Calculated properties

Al(N(CH3)2)2 adsorbed on Al/Cu-terminated θ-CuAl2(101) by optB88-vdW//rev-vdW-DF2 (remark: the same calculation in rev-vdW-DF2 missed its lab check) → formation energy (against Al(s), CH4(g), NH3(g) and H2(g)) 1.53 eV
ordered Mg$_{0.5}$Zn$_{0.5}$Se (space group P$\bar{4}$m2, #115), point defect Bi$_\text{Mg}$, ordered structure, atoms exchanged with the bulk elements by r2SCAN+rVV10 with HSE06 band edges (remark: not checked against measurements) → formation energy with Fermi level in mid gap 3.22 eV, most stable charge with Fermi level in mid gap 1 e
4H-SiC (space group P6$_3$mc, #186), Cl$_\text{C}$-P$_\text{C}$ pair, 4H, q = 0, C site with 4 Si at 1.88–1.90 Å and C site with 4 Si at 1.89 Å by r2SCAN meta-GGA → Bader charge of Si (one atom 1.8 Å from the defect's centre) 1.83 e, Bader charge of Si (one atom 2.6 Å from the defect's centre, the lower in value of 2 sorts there) 1.92 e, Bader charge of Si (mean over 2 atoms 2.6 Å from the defect's centre, the higher in value of 2 sorts there) 2.69 e, Bader charge of Si (mean over 2 atoms 3.3 Å from the defect's centre) 2.73 e, Bader charge of C (mean over 2 atoms 3.5 Å from the defect's centre) -2.74 e, Bader charge of Si (one atom 3.5 Å from the defect's centre) 2.66 e
an O vacancy with 2 N in place of 2 O beside it near the interface of amorphous Al2O3 on amorphous SiO2, 1.2 Å into the amorphous Al2O3 from interface 1 by TASK (remark: one site in one model; a metastable level in HSE06; includes a wider rearrangement of the stack; an unsure charge correction; the same calculation in HSE06 missed its lab check) → transition level above valence band of amorphous Al2O3 (-3/-4) 2.00 eV
layered hexagonal (held flat) ZnO with Cd on 25% of the cation sites, clamped to the wurtzite phase's (0001) plane at +2% biaxial strain, one quasi-random Zn36Cd12O48 cell by GGA-PBEsol (remark: not checked against measurements) → lattice constant a 3.387 Å, lattice constant c 4.834 Å
a-In-Ga-O (cation ratio In:Ga = 2:1), O atom (neighbours Ga at 1.94 Å (which has 5 O), Ga at 2.07 Å (5 O), In at 2.08 Å (5 O), In at 2.36 Å (6 O)), melt-quench model no. 4, without defects, 1 eV smearing, energy calibration from the experimental ZnO peak position by r2SCAN with a full core hole (remark: such values missed their lab check; a learned potential made the glass) → onset of the O K-edge absorption (where the cross-section reaches 0.25 Mb) 531.94 eV, centroid of the O K-edge absorption (over 528 to 548 eV) 538.65 eV, peak energy of the O K-edge absorption (1st of 3 peaks) 534.5 eV, peak energy of the O K-edge absorption (2nd of 3 peaks) 537.7 eV, peak energy of the O K-edge absorption (3rd of 3 peaks) 540.8 eV
gaseous NiI(NH2), name: amidoiodonickel by G0W0@ωB97X-D3(BJ)//ωB97X-D3(BJ) (remark: not checked against measurements) → binding energy of occupied level 7 (counted from the highest, with levels of like energy grouped) 10.6 eV, binding energy of occupied level 8 (counted from the highest, with levels of like energy grouped) 10.7 eV, binding energy of occupied level 9 (counted from the highest, with levels of like energy grouped) 11.0 eV, binding energy of occupied level 10 (counted from the highest, with levels of like energy grouped) 11.6 eV, binding energy of occupied level 11 (counted from the highest, with levels of like energy grouped) 11.9 eV, binding energy of occupied level 12 (counted from the highest, with levels of like energy grouped) 12.2 eV
H-terminated Si(100)-(2×1) (one H per dimer atom), band of the bend of CH bonded to two C and Ru (mixed with the C-C stretch of CH bonded to two C and Ru; the highest in wavenumber of 6 such; 2 modes per cell) at the reacting site after the step Si-H* + RuCp2 → Si-Ru(C5H5)* + CpH, cell covering 1.2 square nanometres by r2SCAN+rVV10 (remark: not checked against measurements; the product may have lower forms) → infrared intensity (per cell, field normal to the surface) 0.1 km/mol
a free-standing (100) film of 6 cation layers cut from polar orthorhombic (Pca21) ZrO2, polar axis c, 1×2 cell, bare, doped with 2 Sm for Zr and 1 O vacancy per 51 Å² cell, dopants in the middle layers by r2SCAN+rVV10 (remark: not checked against measurements; the doped film is only metastable) → mean change on doping in the bond vectors of cation layer 1 (counted from the surface, mean of both faces) 0.18 Å, mean change on doping in the bond vectors of cation layer 2 (counted from the surface, mean of both faces) 0.23 Å, mean change on doping in the bond vectors of cation layer 3 (counted from the surface, mean of both faces) 0.27 Å
SnSSe/ZrSe$_2$ van der Waals bilayer midway between AbC AbC and AbC BcA stacking, upper SnSSe layer with Se facing ZrSe$_2$, S facing vacuum and Sn in between, site letters run upward, cations lowercase and anions uppercase, layers constrained to equal in-plane lattice constants by HSE06-D3(BJ) on r2SCAN+rVV10 geometries (remark: not checked against measurements) → electrostatic potential step (vacuum above minus below) -313.1 mV
solid C6H17BClN (SMILES CC[N+]([BH2-]Cl)(CC)CC), molecular solid, SG P21, 2 f.u./primitive cell by rev-vdW-DF2 (remark: this method missed its lab check on differences between like compounds) → change in zero-point energy on sublimation -3.8 kJ/mol
COOH on Rh(111) at an initial Cp coverage of 1.9 nm⁻², 1.57 nm² of surface per periodic cell by optB88-vdW//rev-vdW-DF2 (remark: the same calculation in rev-vdW-DF2 missed its lab check on clean surfaces) → formation energy (against H2O(g), CH4(g) and H2(g)) 0.99 eV
Cl loss from adsorbed Al(CH$_3$)$_2$Cl to give Al(CH$_3$)$_2$* and Cl* on the Al/Ni termination of NiAl(110) in the presence of preadsorbed Ni (22.4 atoms nm⁻²), 0.94 nm² of surface per periodic cell by r2SCAN+rVV10//rev-vdW-DF2 (remark: this method puts whole depositions too far uphill; the surface itself rearranges; may include the slab's own magnetism; the program warned about an electronic state; the layer rearranges into a higher form than its reference, and a lower one may exist; an adsorbed state may be short-lived; the layer rearranges into a lower form than its reference) → reaction energy (each species adsorbed separately) 0.06 eV
Hf$_{0.5}$Zr$_{0.5}$O$_2$ with the monoclinic P21/c structure and dual cation substitution by Sr (6.25%) and W (6.25%), fully relaxed Hf$_{14}$Zr$_{14}$Sr$_2$W$_2$O$_{64}$ supercell, one special quasi-random structure by HSE06 on r2SCAN+rVV10 geometries (remark: not checked against measurements) → energy relative to the polar Pca21 phase -44.2 meV per formula unit
monoclinic ZrO$_2$ (space group P2$_1$/c, #14), Cl$_\text{O}$-Sr$_\text{Zr}$ pair, net charge -1, at the O lattice position having 3 Zr atoms 2.05 to 2.16 Å away by r2SCAN meta-GGA (remark: such values missed their lab check) → initial-state O 1s binding-energy shift from the perfect crystal (mean over 2 atoms 2.3 Å from the defect's centre, the lower in value of 2 sorts there) -0.54 eV, initial-state O 1s binding-energy shift from the perfect crystal (one atom 2.3 Å from the defect's centre, the higher in value of 2 sorts there) -0.46 eV, initial-state O 1s binding-energy shift from the perfect crystal (one atom 2.8 Å from the defect's centre) -0.71 eV, initial-state O 1s binding-energy shift from the perfect crystal (one atom 3.0 Å from the defect's centre) -0.25 eV, initial-state O 1s binding-energy shift from the perfect crystal (one atom 3.5 Å from the defect's centre, the 3rd highest in value of 3 sorts there) -0.61 eV, initial-state O 1s binding-energy shift from the perfect crystal (one atom 3.5 Å from the defect's centre, the 2nd highest in value of 3 sorts there) -0.53 eV
amorphous Ga-Zn oxide (Ga:Zn = 2:1), O atom (bonded to 2 Ga and 1 Zn; 3.06 Å from the defect) at an O vacancy (charge +2; the missing O was bonded to 2 Ga and 1 Zn; nearest metals Zn at 2.2 Å, Ga at 2.7 Å, Ga at 3.3 Å, Ga at 3.5 Å and Zn at 3.5 Å) by r2SCAN meta-GGA (remark: such values missed their lab check; a learned potential made the glass) → quadrupole coupling C_Q of ¹⁷O 4.76 MHz, field-gradient asymmetry η 0.35
Re (space group P63/mmc), free-standing 2.95 nm thick (10-11) film, 28 atomic layers, both faces Re-terminated and cut 0.35 Å above the next layer, 300 K, current along [11-2-3] by RPBE on rescaled r2SCAN geometries (remark: not checked against measurements) → ballistic conductance per width (Fermi level shifted by -0.2 eV) 30.4 G₀/nm, ballistic conductance per width (Fermi level shifted by -0.1 eV) 29.5 G₀/nm, ballistic conductance per width (Fermi level shifted by +0.1 eV) 24.4 G₀/nm, ballistic conductance per width (Fermi level shifted by +0.2 eV) 25.8 G₀/nm
B substitution for Si at the Si-terminated NiSi$_2$(111) ∥ N-terminated TiN(111) CSL interface, 0.88 nm² of interface per solute atom, surface cell ratio 7:12, relative rotation 10.9°, residual TiN strain -2.8% / -2.8% by GGA-PBEsol (remark: not checked against measurements; an idealized interface, with no sites tried inside the TiN; the solute relaxes over 1 Å off that site) → segregation energy from a substitutional site in bulk NiSi2 (negative if bound) (most stable site) -0.69 eV
bare Pt(111), ordered monolayer of the carboxylic acid C7H6O2 (R-COOH → RCOO* + ½ H2, R = phenyl), 5 molecules per nm², 2 per cell by optB88-vdW on rev-vdW-DF2 geometries (remark: this kind of calculation missed its lab check; such changes were mostly too negative; noisy by about 0.05 eV) → change in work function on coating -2.29 eV
HCl adsorbed on Si-terminated PtSi(011) (axes b < a < c) carrying 10.1 preadsorbed Si per nm², 1.58 nm² of surface per periodic cell by RPBE//rev-vdW-DF2 (remark: the same calculation in rev-vdW-DF2 missed its lab check on clean surfaces) → adsorption energy (negative if bound) 0.00 eV, change in adsorption energy from the clean surface (positive if weaker) -0.06 eV
gaseous MoO(OH), name: hydroxooxomolybdenum by G0W0@ωB97X-D3(BJ)//ωB97X-D3(BJ) (remark: not checked against measurements) → binding energy of occupied level 1 (counted from the highest, with levels of like energy grouped) 8.1 eV, binding energy of occupied level 2 (counted from the highest, with levels of like energy grouped) 9.5 eV, binding energy of occupied level 3 (counted from the highest, with levels of like energy grouped) 12.1 eV, binding energy of occupied level 4 (counted from the highest, with levels of like energy grouped) 12.3 eV, binding energy of occupied level 5 (counted from the highest, with levels of like energy grouped) 12.4 eV, binding energy of occupied level 6 (counted from the highest, with levels of like energy grouped) 12.8 eV
interstitial O near the interface of amorphous Al2O3 on bixbyite In2O3(001), 0.0 Å into the amorphous Al2O3 from interface 2, bonded to 1 Al + 1 In + 1 O at charge +2, bonded to 4 In at charge -2 by HSE06 hybrid DFT (remark: one site in one model) → net spin moment (charge state 0) 0.00 μB, length of the O atom's shortest bond, to O (charge state 0) 1.436 Å, intrinsic atomic orbital (IAO) charge of the O atom (charge state 0) -0.43 e
rutile GeO$_2$, As$_\text{Ge}$-As$_\text{Ge}$ pair, charge +1, spin 1/2, about C2v symmetry, nucleus: O with 2 Ge at 1.87 to 1.88 Å and 1 As at 1.94 Å, 1.94 Å from the atom with the most spin, mean of 2 alike by r2SCAN on HSE06 geometries (remark: this charge is never the stable one) → quadrupole coupling eQVzz/h of ¹⁷O 8.21 MHz, net spin on the atom (in its Voronoi cell) 0.069 electrons
polar orthorhombic (Pca21) Hf0.75Zr0.25O2 with Sr on 6.25% of the cation sites and compensating vacancies on 3.12% of the O sites, stress-free, one quasi-random Hf23Zr7Sr2O62 cell, lowest unconstrained path found for polarization reversal in 32 formula units by HSE06 on r2SCAN+rVV10 geometries → computed band gap (at the transition state) 5.39 eV
Rh(111)/Pca2_1-Hf$_{0.5}$Zr$_{0.5}$O$_2$(111)/Rh(111) junction in short circuit, 6 cation planes thick, ordered alloy, fcc Rh strained to fit the film, abrupt single-domain model, polarization counted from cubic fluorite, with 1/2 F added for each outermost cation at its top interface by RPBE on r2SCAN+rVV10 geometries (remark: not checked against measurements) → energy difference between the polarities (polarized up minus down) 0.08 J/m²
monoclinic HfO$_2$ (space group P2$_1$/c, #14), Mg$_\text{Hf}$-Sc$_\text{Hf}$ pair, charge 0, spin 1/2, about C1 symmetry, nucleus: Hf with 7 O at 2.05 to 2.31 Å, 3.12 Å from the atom with the most spin by HSE06 hybrid DFT → net spin on the atom (in its Voronoi cell) -0.005 electrons, net d spin on the atom (in its PAW sphere) -0.005 electrons
the gas-phase dissociative electron attachment e⁻ + HfCp(NMe2) → Hf(NMe2) + Cp⁻ by CCSD(T)//ωB97X-D3(BJ) (remark: not checked against measurements) → thermochemical threshold energy at 0 K 2.36 eV
organosilicate glass (SiCOH) with one methyl group to each Si (modelled as Si22C22O33H66), reaction Si-O + H2S → Si-SH + H-O of one molecule with one Si-O bond, at one 1.61 Å bond picked as typical, with the attacked Si bonded to 3 O and 1 C, and the leaving O to 2 Si at an angle of 149° to the bond by r2SCAN+rVV10 (remark: not checked against measurements; the glass is a bond-switching model) → energy of the molecule beside the bond before it reacts (relative to the free gas and the empty glass) -0.42 eV
GaSb (F-43m) with S on 3.12% of the Sb sites (5.5×10²⁰ cm⁻³), periodic array of neutral dopants, at the undoped r2SCAN+rVV10 lattice, no spin-orbit coupling by TASK on r2SCAN geometries (remark: the same calculation in HSE06 missed its lab check) → computed change in the band gap (undoped host with as many electrons in jellium) -0.003 eV
diamond (C), point defect In$_\text{C}$, charge 0, spin 1/2, about C3v symmetry, nucleus: C with 4 C at 1.52 to 1.54 Å, 3.66 Å from the atom with the most spin, mean of 3 alike by DD-PBE0 on HSE06 geometries → isotropic ¹³C hyperfine coupling a 6.40 MHz, axial ¹³C hyperfine coupling b (A∥ = a + 2b) 1.66 MHz, net spin on the atom (in its Voronoi cell) 0.010 electrons
Ti (space group P6$_3$/mmc, #194), point defect Ir$_\text{i}$ by r2SCAN meta-GGA → magnetic moment of Ir 0 μB, relaxation volume 16.1 Å³, shortest Ir-Ti distance 2.35 Å
a-In–Ga–Zn–O with cation ratio In:Ga:Zn = 5:1:3, O atom (bonded to 1 In, 1 Ga and 2 Zn; 3.93 Å from the defect) at interstitial H (charge -1; as a hydroxyl; nearest metals Ga at 2.3 Å, Zn at 2.4 Å, In at 2.7 Å, Zn at 2.8 Å and In at 2.9 Å) by r2SCAN meta-GGA (remark: not checked against measurements; a learned potential made the glass; it may ionize in a larger cell; metals trap two of the electrons, and in HSE06 such forms are almost never as stable as charge +1; includes a lasting rearrangement of the glass; without the cell's charged background, about 0.2 eV higher per unit of positive charge; with the core hole its sign may differ) → initial-state O 1s binding-energy shift (relative to its element's mean in the defect-free film) -0.34 eV, initial-state O 1s binding-energy shift (relative to the same atom without the defect) -0.05 eV